{"compound": "HgIn", "space_group": "P-3m1", "method": "r2SCAN+rVV10", "calculated bandgap [eV]": 0.0, "measured": "HgIn (R-3m): band gap 0 eV (a metal, no gap)"}
{"compound": "Li2ZnMo2N4", "space_group": "R3m", "method": "DFT-PBEsol", "calculated bandgap [eV]": 0.1}